non-crystalline InGaZnO$_4$, O atom (bonded to 2 Ga and 1 Zn; 3.84 Å from the defect) at an O vacancy holding two H (charge +2; as one H on metal and a hydroxyl; the missing O was bonded to 2 Ga and 1 Zn; nearest metals Ga at 1.8 Å, Ga at 1.9 Å, Zn at 2.5 Å, Zn at 3.9 Å and Ga at 3.9 Å) | LAK on r²SCAN geometries (remark: such values missed their lab check; a learned potential made the glass) | ¹⁷O quadrupolar coupling constant C_Q 4.21 MHz